formula, space group, system, method, result
intermetallic Nb3WMn8, P3m1, -, LDA, density of states within about 0.4 eV of the Fermi level 1.433 states/eV per atom
B20 TcSi, -, "Zn atom occupying a Si lattice site (ZnSi), 1 in 16", r²SCAN, density of states within about 0.4 eV of the Fermi level 0.665 states/eV per atom
intermetallic Ta3TiCu3, P-6m2, -, r2SCAN+SOC, density of states within about 0.4 eV of the Fermi level 0.879 states/eV per atom; energy of mixing from Ta4Cu3 and Ti4Cu3 in the P6/mmm structure 6.680 meV/atom
intermetallic RhNiCu2Al4, Amm2, "neutral missing Rh atom (VRh), 32-atom cell", r2SCAN+SOC, density of states within about 0.4 eV of the Fermi level 0.282 states/eV per atom